| Crystal | System | Method | Remark | Result |
|---|---|---|---|---|
| amorphous HfF4 model | reaction Hf* + 4 F* + 3 CH3OH(g) → Hf vacancy + HfF(OCH3)3(g) + 3 HF(g) at a top Hf atom (originally bonded to 6 F), surface unit cell of 1.39 nm² | RPBE//r²SCAN+rVV10 | r2SCAN+rVV10 missed its lab check on which materials etch; one site of one small amorphous model | overall reaction energy, normalized per atom removed 2.19 eV |
| cubic GaP | Mg–vacancy complex (Mg_Ga–V_Ga), charge -2, atom: P with 2 Ga at 2.40 to 2.41 Å, 1 P at 2.42 Å and 1 Mg at 2.69 Å, 1.8 Å from the defect | PBEsol ΔSCF on r²SCAN geometries | such values missed their lab check, which had only other elements; one k-point can split like atoms by about 0.3 eV; less sure, as charge may have moved towards the hole | P 2p BE shift vs. pristine crystal -0.39 eV |
| amorphous LaAlO3 | reaction Al-O + H2 → Al-H + H-O of one molecule with one Al-O bond, at one 1.71 Å bond picked for a low product, with the attacked Al bonded to 4 O, and the leaving O to 1 Al and 2 La at angles of 128° and 130° to the bond | r²SCAN+rVV10 | a learned potential made the glass; the molecule splits at another bond first; the attacked bond doesn't fully break | calculated product-state energy gap of the cell at the Gamma point 4.06 eV |
| amorphous In-Ga-Zn-O (In:Ga:Zn = 1:3:6) | Ga atom (bonded to 5 O; 3.02 Å from the defect) at an O vacancy holding one H (charge -1; as H on metal; the missing O was bonded to 3 In and 1 Zn; nearest metals In at 2.1 Å, Zn at 2.3 Å, In at 2.4 Å, In at 2.4 Å and In at 3.1 Å) | r2SCAN | such values missed their lab check; a learned potential made the glass; it may ionize in a larger cell; metals trap two of the electrons, and in HSE06 such forms are almost never as stable as charge +1 | C_Q (e²qQ/h) of ⁷¹Ga 18.0 MHz; electric field gradient asymmetry parameter 0.89 |